When tetragonal Au$_5$AgZn$_4$(110) (P4/mmm, tetragonal) (6.4 Å thick film) is calculated with r2SCAN meta-GGA, the mean nearest-neighbour (NN) spacing is 2.668 Å, the slab thickness between the outermost nuclei is 5.044 Å and the closest atom–atom distance is 2.601 Å.

When the (11-20) surface of ScInN2 (P3m1) (7.1 Å film) is calculated with HSE06 hybrid DFT, the mean nearest-neighbour (NN) spacing is 2.054 Å, the slab thickness between the outermost nuclei is 5.440 Å and the closest atom–atom distance is 1.948 Å.